At the DFT-r2SCAN level, VMoIr$_6$ (#187) shows a mean Bader basin volume (V) of 8.5 Å³, a mean Bader basin volume (Mo) of 11.3 Å³ and a mean Bader basin volume (Ir) of 15.5 Å³. According to r2SCAN+rVV10, BiSbSeBr (#166) has a quadrupole coupling size (Br) of 57.5 MHz and a highest NQR line (Br) of 28.8 MHz. According to DFT-HSE06, C$_{26}$H$_{32}$Cl$_4$N$_4$O$_2$Pt (#2) has a computed least direct gap of 2.66 eV, a computed band gap with spin-orbit coupling of 2.69 eV and a computed least direct gap with spin-orbit coupling of 2.71 eV. At the DFT-HSE06 level, FeGaCl6 (Cm) shows a sizes of the largest moments within atomic spheres (Fe) of 3.89 μB and a sizes of the largest moments within atomic spheres (Cl) of 0.20 μB. According to r2SCAN+rVV10, Ge5SbTe4 (I4/mmm) has a volume of 26 Å³/atom. At the DFT-r2SCAN level, Mg$_4$IrIn (#15) shows a mean Bader charge (Mg) of 1.43 e, a mean Bader charge (Ir) of -3.06 e and a mean Bader charge (In) of -2.66 e. According to r2SCAN+rVV10, C$_3$H$_{10}$ClN$_3$S (#2) has a mean Bader basin volume (C) of 8.9 Å³, a mean Bader basin volume (H) of 3.9 Å³, a mean Bader basin volume (N) of 15.3 Å³, a mean Bader basin volume (S) of 30.0 Å³ and a mean Bader basin volume (Cl) of 32.6 Å³. At the DFT-HSE06 level, C12H10Li2N4O10 (P21/m) shows a computed band gap of 3.9 eV. At the DFT-r2SCAN level, LiLa$_2$AsO$_6$ (#12) shows a field gradient Vzz (Li) of 0.019 ×10²¹ V/m², a field gradient's asymmetry (Li) of 0.41, a quadrupole coupling size (Li) of 0.018 MHz, a highest NQR line (Li) of 0.009 MHz, a field gradient Vzz (La) of -6.35 ×10²¹ V/m² and a field gradient's asymmetry (La) of 0.79. At the r2SCAN+rVV10 level, Ag2ICl6 (C2/c) shows a mean Bader charge (Ag) of 0.75 e, a mean Bader charge (I) of 1.16 e and a mean Bader charge (Cl) of -0.44 e. At the r2SCAN+U shifted to the HSE06 gap level, Rb$_3$NaMn$_2$O$_8$ (#164) shows a refractive index at long wavelengths of 1.89, an electronic permittivity of 3.56, a refractive index at 589 nm of 2.06, a birefringence at long wavelengths of 0.068, a birefringence at 589 nm of 0.143 and an onset of direct absorption at 1 per μm of 2.01 eV. According to DFT-r2SCAN, La5Ir3 (P4/ncc) has a states at Fermi level with spin-orbit coupling of 0.83 per eV per atom and a cohesive energy with spin-orbit coupling of 5.51 eV/atom.